| formula | symmetry | system | method | computed direct gap E_g,dir [eV] | experiment |
|---|---|---|---|---|---|
| cinnabar-type mercury selenide | - | +0.5% equibiaxial strain in (0001) | PBE0@PBE | 1.759 | unstrained HgSe (F-43m): band gap 0.0 eV (zero-gap material) |
| InAl3N4 | #156 | - | GW (G₀W₀@PBEsol) | 2.462 | - |
| InGaAsP | #25 | - | DFT (LDA) | 0.221 | - |
| LaSc4InN6 | #12 | - | DFT-HSE06 | 2.457 | - |